PBEsol ΔSCF on r2SCAN+rVV10 geometries gives a Sb atom (in C8H23OSb2Si2; bonded to 2 Si and Sb) of the adsorbed product of the step O-Sb(OEt)2* + Sb(SiMe3)3 → O-Sb(OEt)(Sb(SiMe3)2)* + SiMe3(OEt) (earlier: Sb(OEt)3 binds at O-H and loses OEt as EtOH) on silanol-terminated SiO₂ (α-cristobalite, (101) face) with 4.9 single ≡Si–OH sites per nm² (surface coverage 0.61 nm⁻²) (remark: not checked against measurements; the product may have lower forms; less sure, as electrons probably drifted into a level that the hole pulls down) a core-level Sb 3d5/2 binding-energy shift (relative to Sb bonded to 3 Si in gaseous Sb(SiMe3)3) of 0.46 eV.